DFT results

Ru in No. 194, under uniaxial tension along [2-1-10], all other stress components relaxed by r²SCAN → length of the most stretched Ru–Ru bond at 12.5% tensile strain 3.042 Å, length of the most stretched Ru–Ru bond at 13.8% tensile strain 3.076 Å, length of the most stretched Ru–Ru bond at 15% tensile strain 3.110 Å
AlRu in No. 221, under uniaxial tension along [100], all other stress components relaxed by r²SCAN → length of the most stretched Ru–Ru bond at 20% tensile strain 3.577 Å